DFT results

According to r²SCAN, KBiGeO4 (P21/m, no. 11) has a calculated direct band gap of 3.50 eV and a calculated energy gap including spin-orbit interaction of 3.23 eV.

At the r²SCAN level, Sr2AuIn (P21/m, no. 11) shows an intraband plasma frequency of 3.26 eV, a root-mean-square Fermi velocity of 4.48 ×10⁵ m/s, a product of resistivity and mean free path of 23.5 ×10⁻¹⁶ Ω m², a smallest intraband plasma frequency of 1.99 eV, a plasma frequency along the direction where it is highest of 4.82 eV and a ρλ product along the best axis of 11.2 ×10⁻¹⁶ Ω m².

At the r²SCAN level, Ni3Cu3Al2 (Pmmm, no. 47) shows an ε1 at 633 nm of -7.8 and an imaginary dielectric function ε2(633 nm) of 15.

According to r²SCAN, La2Pd2SnP (P-6m2, no. 187) has an E_form of -1.15 eV atom⁻¹.

According to r²SCAN, HfTi2Nb (P4/mmm, no. 123) has a N_5d(EF) of Hf in states/(eV·Hf atom) of 0.67, a N_3d(EF) of Ti in states/(eV·Ti atom) of 0.83 and a N_4d(EF) of Nb in states/(eV·Nb atom) of 0.47.

According to r²SCAN, NaEuVO4 (Cmcm, no. 63) has a nearest-neighbour V–O distance of 1.71 Å, a nearest-neighbour Na–O distance of 2.35 Å and a nearest-neighbour Eu–O distance of 2.41 Å.

According to r2SCAN+rVV10, K2LiCaBr5 (Cmc21, no. 36) has an average volume per atom of 30.1 Å³/atom.

At the r²SCAN level, LaZn3 (Pmmn, no. 59) shows a DOS at the Fermi level of 0.63 per eV per atom.

According to r2SCAN+rVV10, KZnInP2 (C2/m, no. 12) has an E_form of -0.43 eV atom⁻¹.

At the r2SCAN + spin-orbit coupling level, LiSO3Br (C2/m, no. 12) shows a valence-band spin splitting of 0.00 meV, a spin-splitting parameter α of the valence band of 0.00 eV Å, a SOC-induced conduction-band spin splitting of 0.00 meV and a conduction-band spin-splitting coefficient α of 0.00 eV Å.

At the r²SCAN level, Ba2InGaO5 (Cmc21, no. 36) shows an E_form of -2.38 eV atom⁻¹.

According to r²SCAN, Mg2InSi (P21/m) has an optical reflectivity R at 450 nm of 68 %, an optical reflectivity R at 550 nm of 64 %, an optical reflectivity R at 633 nm of 59 % and an optical reflectivity R at 650 nm of 58 %.